Compound	Functional	Remark	Result
crystalline Ti3Hf/a-ZrO2, interfacial oxygen 4.5 nm⁻²	DFT-r2SCAN	a learned potential made the glass; this method failed its lab check	gate electrode EWF 3.559 eV
Ag3Nb/a-HfO2	DFT-r2SCAN	a learned potential made the glass; this method failed a lab check: effective work function on HfO₂	gate electrode EWF 3.945 eV
crystalline Ru3Tl on amorphous HfO2	DFT-r2SCAN	a learned potential made the glass; this method failed its lab check	gate electrode EWF 4.505 eV
largely disordered BaNi/a-Al2O3, interfacial oxygen 7 nm⁻²	DFT-r2SCAN	a learned potential made the glass; this method failed its lab check	gate electrode EWF 3.215 eV
crystalline HfMoC2/a-ZrO2, interfacial oxygen 4.5 nm⁻²	DFT-r2SCAN	a learned potential made the glass; this method failed its lab check	gate electrode EWF 3.638 eV
largely disordered LuNb/a-HfO2, interfacial oxygen 2 nm⁻²	DFT-r2SCAN	a learned potential made the glass; this method failed its lab check	gate electrode EWF 3.441 eV
crystalline V/a-Al2O3, interfacial oxygen 7 nm⁻²	DFT-r2SCAN	a learned potential made the glass; this method failed its lab check	gate electrode EWF 3.648 eV
crystalline NbTiN2/a-Al2O3, interfacial oxygen 2 nm⁻²	DFT-r2SCAN	a learned potential made the glass; this method failed its lab check	gate electrode EWF 4.421 eV
largely disordered PbW on amorphous ZrO2 with 4.5 O/nm² between them	DFT-r2SCAN	a learned potential made the glass; this method failed its lab check	gate electrode EWF 4.288 eV
crystalline NbTi/a-Al2O3, interfacial oxygen 2 nm⁻²	DFT-r2SCAN	a learned potential made the glass; this method failed its lab check	gate electrode EWF 3.765 eV
largely disordered HfRu/a-ZrO2, interfacial oxygen 7 nm⁻²	DFT-r2SCAN	a learned potential made the glass; this method failed its lab check	gate electrode EWF 3.817 eV
Sn3Mo/a-ZrO2	DFT-r2SCAN	a learned potential made the glass; this method failed a lab check: effective work function on HfO₂	gate electrode EWF 4.303 eV
crystalline MoOs/a-Al2O3, interfacial oxygen 2 nm⁻²	DFT-r2SCAN	a learned potential made the glass; this method failed its lab check	gate electrode EWF 4.558 eV
largely disordered HfPt on amorphous Al2O3 with 7 O/nm² between them	DFT-r2SCAN	a learned potential made the glass; this method failed its lab check	gate electrode EWF 4.106 eV
crystalline YZrN2/a-HfO2, interfacial oxygen 2 nm⁻²	DFT-r2SCAN	a learned potential made the glass; this method failed its lab check	gate electrode EWF 3.680 eV
crystalline MoTiC2/a-HfSiO4	DFT-r2SCAN	a learned potential made the glass; this method failed its lab check	gate electrode EWF 4.619 eV
GaY on amorphous HfO2	DFT-r2SCAN	a learned potential made the glass; this method failed a lab check: effective work function on HfO₂	gate electrode EWF 3.343 eV
LaPt/a-SiO2	DFT-r2SCAN	a learned potential made the glass	gate electrode EWF 3.023 eV; Φ_m,vac (separated metal slab) 2.488 eV
largely disordered Ba3Ta/a-HfO2	DFT-r2SCAN	a learned potential made the glass; this method failed its lab check	gate electrode EWF 3.462 eV
crystalline Ta3MoC4/a-ZrO2, interfacial oxygen 7 nm⁻²	DFT-r2SCAN	a learned potential made the glass; this method failed its lab check	gate electrode EWF 3.915 eV
Sc3Pt on amorphous HfO2	DFT-r2SCAN	a learned potential made the glass; this method failed a lab check: effective work function on HfO₂	gate electrode EWF 3.327 eV
largely disordered Zr3Pd/a-Al2O3, interfacial oxygen 7 nm⁻²	DFT-r2SCAN	a learned potential made the glass; this method failed its lab check	gate electrode EWF 3.508 eV
crystalline Au3Ti/a-Al2O3	DFT-r2SCAN	a learned potential made the glass; this method failed its lab check	gate electrode EWF 4.439 eV
largely disordered Ba3Nb on amorphous HfSiO4 with 2 O/nm² between them	DFT-r2SCAN	a learned potential made the glass; this method failed its lab check	gate electrode EWF 3.750 eV